Computed values

crystal & symmetry & method & formation energy from the elements [eV per atom] \\
\hline
CsW2(NO2)F14 & No. 2 & r2SCAN+rVV10 & -2.5 \\
Ca4CoHf5Ti5SbO28 & No. 1 & r2SCAN+rVV10 & -3.3 \\
Pd5AgHg2 & No. 139 & DFT-r2SCAN & -0.2 \\
Si16BC14N & No. 111 & DFT-r2SCAN & -0.3 \\
BaOsIrB2 & No. 119 & DFT-r2SCAN & -0.4 \\
Nb5SiSb2 & No. 63 & r2SCAN+rVV10 & -0.3 \\
CsSnBi & No. 156 & r2SCAN+rVV10 & -0.4 \\
TlFeS2 & No. 12 & DFT-r2SCAN & -0.6 \\
KNiO2 & No. 19 & r2SCAN+U & -1.2 \\
Nd2AlTiO5N & No. 11 & r2SCAN+rVV10 & -3.3 \\
Ca2AuIn8 & No. 123 & DFT-r2SCAN & -0.4 \\
NaCaSi4 & No. 166 & DFT-r2SCAN & -0.2 \\